DFT results

## gas-phase ion-pair formation e⁻ + CH2OMe → HCHO⁺ + CH3⁻ + e⁻, parent molecule: methoxymethyl radical
r²SCAN-D4//ωB97X-D3(BJ) results
remark: not checked against measurements
0 K thermochemical limit for the reaction: 11.12 eV

## reaction AlH3(N(CH3)3)* → AlH2(N(CH3)3)* + H* on Al-terminated θ-CuAl2(001) precovered with 2.2 dmap per nm², 1.83 nm² cell, dmap: 1-dimethylamino-2-propoxide
harmonic transition-state theory on RPBE//rev-vdW-DF2 results
remark: the saddle has no imaginary mode on a rigid slab; the surface itself rearranges; may be too fast, as any rise to the separated fragments isn't counted
log10 γ (reaction probability per gas-phase collision with the surface, no blocking by the layer, 300 °C): -15.7

## SrTiO3 (perovskite, 4 f.u.) with 1 Ga-for-Ti and 1 Ta-for-Ti substitutions, lowest-energy config. found, stress = 0, SG P4/m, pseudocubic a ≤ b ≤ c
DFT-LDA results
remark: the same calculation in PBEsol on the r2SCAN+rVV10 structure missed its lab check
a-axis high-frequency permittivity ε∞: 5.34
ε∞ (E ∥ b): 5.34
ε∞ (E ∥ c): 5.44

## missing Mo atom in an unsupported single layer of 2H-MoS2 under an in-plane biaxial tensile strain of 2%
hybrid DFT (HSE06) results
remark: may be a broken-symmetry spin state; such sites, shapes and spins missed their lab check
overall spin moment when the charge is +1: 1 μ_B
overall spin moment when the charge is -2: 0.0 μ_B

## elementary step Ru(CH2CHCHCH2)(CO)* + * → Ru(CO)* + CH2CHCHCH2* on Ru(0001)
RPBE//rev-vdW-DF2 results
remark: this method puts whole depositions too far uphill
energy of reaction with all species adsorbed separately: 0.19 eV

## the asymmetric 52.2° grain boundary (3 -4 0)/(2 -11 10) (Σ75) in fluorite CoSi2
LAK + Landauer transport results
remark: the same calculation in r2SCAN missed its lab check on pure metals' clean boundaries; a form of nearly equal energy has another resistance; may not be converged
specific resistance: 2.44 fΩ m²
mean electron reflection probability: 66.1 %
ballistic Landauer conductance per unit area: 0.2706 ×10¹⁵ S/m²

## amorphous C96H54 (a-C:H, [H] = 36 at.%), reaction C=C + H2O → C(OH)-CH of one molecule with one C=C bond, at one 1.34 Å bond picked for a low transition state, with the attacked C bonded to 3 C, and the double bond's other C to 1 H and 2 C at angles of 116° and 128° to the bond, with the molecule beside it, before it reacts
r²SCAN+rVV10 results
remark: the glass is a bond-switching model
distance from the attacked C to the double bond's other C: 1.35 Å
distance between the attacked C and the O of the molecule: 3.21 angstrom
distance between the O of the molecule and the transferred H: 0.97 angstrom
distance from the double bond's other C to the transferred H: 2.60 Å

## aqueous cleavage of the Si-O bond of Si(OSiH3)2(OH)-OSiH3 (a cluster model of SiO2) by water (helped by NH4⁺), extra explicit waters: 3, etchant: 1 M, mechanism: associative
LC-ωPBE-D3(BJ)/SMD//B3LYP-D4 results
remark: this method missed its lab check
Gibbs free energy of association of the separated reactants into the reactant complex at 25 °C: 26.1 kJ/mol
free energy of intermediate 1 (adduct) at 25 °C with respect to the separated reactants: 87.9 kJ/mol
Gibbs free energy of the second intermediate (adduct) relative to the separated reactants at 25 °C: 81.0 kJ/mol
relative Gibbs energy of the post-reaction complex (25 °C, separated reactants as zero): 35.4 kJ/mol

## dissociation of CH3C(C)(CH2)NH2* into CH3C(CH2)NH2* and C* on Mo/N-terminated β-Mo2N(001)
RPBE//rev-vdW-DF2 results
remark: not checked against measurements
energy of reaction with all species adsorbed separately: -0.24 eV

## Mg substituting for Ni at the Σ5 (310)[001] symmetric tilt grain boundary in CsCl-type NiAl, one solute atom per 0.78 nm²
DFT (r2SCAN) results
remark: not checked against measurements
minimum segregation energy over all sites, relative to a substitutional site in bulk NiAl (negative if bound): -1.13 eV

## amorphous HfO2 with 6.7 OH per nm², reaction aniline → aniline* (which only swaps a proton with the surface), 1.19 nm² cell, gas at 10 Pa
transition-state theory on HSE06-D3(BJ)//r²SCAN+rVV10 results
remark: r2SCAN+rVV10 missed its lab check on sticking probabilities; one patch of a glass that a learned potential made; the saddle may be that of another motion; the step only swaps a proton, and leaves the molecule whole; with estimated vibrations
Arrhenius activation energy of the surface reaction starting from the adsorbed state at 250 °C: 1.12 eV
lg(k/s⁻¹) for the reaction starting from the adsorbed state, 250 °C: 2.3
log10 of the one-way (forward) rate per site in s⁻¹ at 250 °C, with no reverse reaction: 1.9

## sapphire (Al2O3), H_i–O_i, charge -1, C1 symmetry, local vibrational mode: the 5th highest of 5
DFT (r2SCAN) results
remark: may lie within the host's longitudinal optical band
mode KE fraction on one nearby Al: 0.03

## gas-phase dissociative ionization e⁻ + SeH(NMe2) → SeH⁺ + NMe2 + 2 e⁻
ωB97M-V//ωB97X-D3(BJ) results
remark: not checked against measurements
0 K thermochemical limit for the reaction: 11.75 eV

## In-Ga-Zn oxide (amorphous, 3:1:2 metal atomic ratio), Zn atom (neighbours O at 1.92, 1.95, 2.07 and 2.12 Å; H at 1.79 Å; nearest metal In at 3.12 Å; 1.79 Å from the defect) at interstitial H (charge 0; as H on metal; nearest metals Zn at 1.7 Å, Zn at 1.8 Å, Zn at 3.0 Å, In at 3.6 Å and In at 3.7 Å)
HSE06 on r²SCAN geometries results
remark: a learned potential made the glass; the structure isn't a minimum in HSE06; this form is never the stable one in HSE06
s contribution to the local spin moment in the PAW sphere: -0.021 electrons
p component of the local spin magnetization in the PAW sphere: -0.011 electrons
d component of the site-projected spin magnetisation (PAW sphere): 0.104 electrons

## gas-phase dissociative ionization e⁻ + GeH2(NCMe) → GeH2⁺ (as loosely held pieces) + MeCN + 2 e⁻, NCMe: acetonitrile
PBE0-D3(BJ)//ωB97X-D3(BJ) results
remark: not checked against measurements
0 K thermochemical limit for the reaction: 9.56 eV

## (0001) face of bare cobalt, ordered monolayer of the thiol C12H23F3S (R-SH → RS* + ½ H2, R = 12,12,12-trifluorododecyl), molecular coverage 3.17 nm⁻², 1 per periodic cell
r²SCAN+rVV10 on rev-vdW-DF2 geometries results
remark: not checked against measurements
energy of reaction per attached molecule starting from the unfunctionalised substrate and the gas (negative if downhill): -2.82 eV
φ (uncoated substrate): 5.11 eV

## cubic BAs (No. 216), point defect Sb_B, 1 × 10²⁰ cm⁻³ defects in the +1 charge state, 1 unpaired electron each, excluding scattering by free carriers
r²SCAN + T-matrix and Boltzmann transport results
remark: this method missed its lab check on dopants that give free carriers; leaves out scattering by the defect's spin or reorientation
⟨τph-def⁻¹⟩ at 1.5 THz: 25 ns⁻¹
⟨τph-def⁻¹⟩ at 2 THz: 330 ns⁻¹
⟨τph-def⁻¹⟩ at 3 THz: 33 ns⁻¹
⟨τph-def⁻¹⟩ at 4 THz: 66 ns⁻¹
⟨τph-def⁻¹⟩ at 6 THz: 67 ns⁻¹
⟨τph-def⁻¹⟩ at 8 THz: 73 ns⁻¹

## aqueous cleavage of the B-O bond of B(OH)2-OSi(OH)3 (a cluster model of borosilicate glass) by OH⁻ with N(CH3)4⁺, 3 additional explicit water molecules, 1 M preassociated etchant, associative pathway
ωB97M-V/SMD//B3LYP-D4 results
remark: this method missed its lab check
Eel(reactant complex) − Eel(separated reactants): -100.1 kJ/mol
ΔE_elec of TS1 (B–O formation, H transfer) vs. separated reactants: -77.3 kJ/mol
electronic energy of INT (adduct) relative to infinitely separated reactants: -115.3 kJ/mol
electronic energy ΔE of the second TS (rupture of the B–O bond) measured from the separated reactants: -74.4 kJ/mol
Eel(product complex) − Eel(separated reactants): -101.9 kJ/mol

## unpassivated silicon (100) in the p(2×2) tilted-dimer structure, O atom (in C5MoO5; bonded to C, and to Si of the surface) of reacted Mo(CO)6 (split into C5MoO5 (on Si) and CO (on Si)), surface coverage 0.85 nm⁻²
r²SCAN+rVV10 results
remark: other products may be lower
oxygen–carbon bond length: 1.20 angstrom
interatomic distance of the O-Si bond (adsorbate to substrate): 1.91 angstrom
vertical offset Δz from the highest non-H atom of the pre-adsorption surface: 1.2 angstrom

## gaseous GaH2F, name: fluorodihydridogallium
ωB97M-V//ωB97X-D3(BJ) results
remark: not checked against measurements
first adiabatic ionization energy (cation relaxes to a rearranged structure): 9.29 eV
EA (adiabatic): 0.45 eV
vertical detachment energy (VDE) of the anion: 1.36 eV

## ZrMoSi (No. 62), r²SCAN meta-GGA geometry, axes labelled c, a, b from longest to shortest
LAK results
average Fermi velocity: 4.14 ×10⁵ m/s

## HfSiO4 (I41/amd), interstitial C, in the growth that favours it most, with chemical potentials relative to the elements of 0 eV for C
r²SCAN with HSE06 band edges results
remark: a lower state may be missing; an unsure finite-size correction; not checked against measurements
formation energy E_f of the defect with charge +4 for a Fermi level at the top of the valence band: -5.52 eV

## Ti(HI)(NH)I* → Ti(NH)I* + HI* on N/Ti-terminated TiN(100)
rev-vdW-DF2 results
remark: this method missed its lab check; the top lies below the separated reactants or products
barrier height from the adsorbed reactant to the transition state: 0.28 eV

## adsorbed SiH2 on the clean (001) surface of C54-TiSi2, undissociated, 0.64 molecules/nm²
RPBE results
remark: the thin slab distorts; the surface is metastable, as it has a lower form
shortest Si-Ti bond length between adsorbate and surface: 2.67 angstrom

## amorphous Si3N4 with surface densities of 4.3 NH2 and 4.3 NH per nm², reaction N-H* + Hf(NMe2)4 → N-Hf(NMe2)3* + HNMe2 (Hf(NMe2)4 = tetrakis(dimethylamido)hafnium) at a full inhibitor layer of butylamine (bound by BuNH2 → C4H11N*; 1.7 per nm²), lateral cell area: 1.16 nm²
r²SCAN+rVV10 results
remark: not checked against measurements; its edge-sharing tetrahedra may be unusually reactive; one patch of a glass that a learned potential made; the reference layer relaxed to a lower form; the slab has a lower form
TS energy relative to separated reactants: -0.80 eV
activation energy from the adsorbed state: 0.41 eV
TS energy on the inhibited surface relative to that on the uninhibited surface, each at its best site: 0.11 eV
reaction energy from the separated reactants to the adsorbed products: -1.45 eV
reaction energy between isolated reactants and isolated products: -1.01 eV

## the gas-phase dissociation RhF(CO)3 → Rh(CO)3 + F
PBE0-D3(BJ)//ωB97X-D3(BJ) results
remark: not checked against measurements
ΔE_diss(0 K): 4.14 eV

## bare copper(111), reaction Hf(NMe2)4 → Hf(NMe2)3* + NMe2* (Hf(NMe2)4 = tetrakis(dimethylamido)hafnium) at a full inhibitor layer of 1-hexyne (bound by BuCCH → C6H9* + ½ H2; 6.1 per nm²), 1.48 nm² surface unit cell, gas-phase pressure of 10 Pa
transition-state theory on optB88-vdW//r²SCAN+rVV10 results
remark: not checked against measurements; a surface atom is drawn up, over an unknown barrier; from a constrained structure, not a true saddle; its electronic state is in doubt; the final products' energy is unknown; with estimated vibrations
log10(r_net / s⁻¹) per site at 150 °C, competing reactions neglected: -45.4
log10(r_net / s⁻¹) per site at 250 °C, competing reactions neglected: -37.8
log10(r_net / s⁻¹) per site at 350 °C, competing reactions neglected: -32.5

## Hf at the coincidence interface of Cu(111) with N-terminated TiN(111), one solute atom per 0.66 nm², matched at 4:3 surface cells, rotated by 30°, TiN strained by -2.4% and -2.4%
RPBE results
remark: not checked against measurements; an idealized interface, with no sites tried inside the TiN; the two sides sheared, so it depends on the coverage
solute binding energy at the most stable site relative to a substitutional site in bulk Cu, negative if bound: -2.77 eV

## Pca2₁ ZrO2 with 6.25% Si on the cation sites, lattice-matched to the polar phase's (111) plane under 0% biaxial strain, own minimum-energy orientation, cation disorder from a single Zr30Si2O64 SQS
r²SCAN+rVV10 results
remark: not checked against measurements
shortest pseudocubic lattice parameter: 5.052 angstrom
intermediate pseudocubic lattice parameter: 5.056 angstrom
longest pseudocubic axis: 5.290 angstrom

## Ir(111), with a quarter layer of O in fcc hollows (2×2), surface Ir atom (bonded to 9 Ir, and to C of the adsorbate; 1.2 Å below the adsorbate-free surface's top heavy atom) beside intact adsorbed benzene, coverage 0.98 per nm²
r²SCAN on r²SCAN+rVV10 geometries results
remark: a bond of the surface opens
Bader effective charge of iridium in the ground state: 0.07 e
atoms-in-molecules (AIM) charge on Ir with the core vacancy present and its charge counted: -0.10 e

## gas-phase dissociation GaMe(iPr)⁺ → GaMe⁺ + iPr
ωB97M-V//ωB97X-D3(BJ) results
remark: not checked against measurements
E_diss at 0 K: 3.02 eV

## a-InGaZnO4 obtained at a quenching rate of 270 K ps⁻¹, O atom (bonded to 1 In, 1 Ga and 2 Zn; 3.96 Å from the defect) at interstitial H (charge +1; as a hydroxyl; nearest metals Ga at 2.3 Å, In at 2.5 Å, Ga at 2.5 Å, Zn at 2.6 Å and Ga at 2.7 Å)
LAK on r²SCAN geometries results
remark: such values missed their lab check; a learned potential made the glass
nuclear quadrupole coupling constant C_Q of ¹⁷O: 1.34 MHz